Computed values

reaction Ru(EtCp)2* → Ru(EtCp)* + (EtCp)* on Ru(10-15) precovered with 11.8 H per nm², in-plane cell area 1.69 nm²
functional: rev-vdW-DF2
remark: this method missed its lab check on clean surfaces' barriers
apparent activation energy relative to the gas-phase reactant: -1.27 eV
ETS(covered) − ETS(clean), both relative to the gas phase: 1.75 eV

ZnInGaO4 (space group R3m), indium-site sodium (Na_In), ordered structure, -2 charge state
functional: HSE06 (partly with r2SCAN force constants) + T-matrix
remark: not checked against measurements; the defect's scattering is probably a little low; a charged defect's resonance can depend on the cell's size; the change in the bonds probably reaches beyond the atoms calculated; the real, disordered material conducts heat much less well
minimum resonant phonon-scattering frequency, sharp or broad, from the phase shifts δ(ω): 3.1 THz

Ga dangling bond (backed by three N) after S addition, near the interface of SiO2 on the polar faces of GaN, 0.7 Å from the SiO2/Ga-face GaN(0001) interface (interface 1), on the GaN side
functional: HSE06
remark: one site in one model; the site was built around H, so may be tight; a lower structure may be missing; the passivant also bonds to other atoms; not checked against measurements
binding energy with respect to atomic S (positive = exothermic binding), q = +1 → +1: 2.67 eV
binding energy with respect to atomic S (positive = exothermic binding), q = 0 → 0: 3.46 eV
binding energy with respect to atomic S (positive = exothermic binding), q = -1 → -1: 5.57 eV
Eb vs. free S atom (EF = EV of GaN, positive when bound): 2.67 eV
binding energy with respect to free atomic sulfur for a mid-gap Fermi level in GaN (positive means favourable): 2.67 eV
binding energy relative to an isolated S atom with the Fermi level at the conduction band minimum of GaN (positive = bound): 5.02 eV

ZrN(100) surface carrying 9.5 adsorbed chlorine atoms per nm², with no adsorbates beforehand, reaction HCl(g) → Cl(surface) + 1/2 H2(g), surface area of 0.84 nm² per cell
functional: RPBE//r2SCAN+rVV10
remark: not checked against measurements
mean energy change of the reaction on going from zero to this coverage: -1.26 eV